Calculated properties

## hydroxyl-covered β-Ga2O3(010) surface bearing 5.8 terminal and 5.8 bridging OH groups nm⁻², reaction O-InEt2* + H2O → O-InEt(OH)* + C2H6 (co-reactant's ligand exchange; following O-H* + InEt3 → O-InEt2* + C2H6; the grafted In is bonded to one O and two OH of the surface), in-plane supercell area 1.37 nm²
r2SCAN+rVV10 results
bond distance of the new In-O bond in the product state: 2.49 angstrom
bond distance of the new H-O bond in the product state: 0.96 angstrom

## OH-covered bixbyite In2O3(111), bridging OH site density 3.4 per nm², reaction O-H* + InMe2(OiPr) → O-InMe(OiPr)* + CH4 (first ligand exchange), in-plane supercell area 1.78 nm²
r2SCAN+rVV10 results
bond distance of the new In-O bond in the product state: 2.11 angstrom